DFT results

With LAK on r2SCAN geometries, we obtain for an O atom (bonded to 3 In and 1 Ga; 2.47 Å from the defect) at interstitial H (charge +1; as a hydroxyl; nearest metals Ga at 2.3 Å, Zn at 2.4 Å, Zn at 2.6 Å, In at 2.8 Å and In at 2.8 Å) in amorphous InGaZnO₄ (remark: such values missed their lab check; a learned potential made the glass; includes a lasting rearrangement of the glass) a C_Q (e²qQ/h) of ¹⁷O of 2.07 MHz.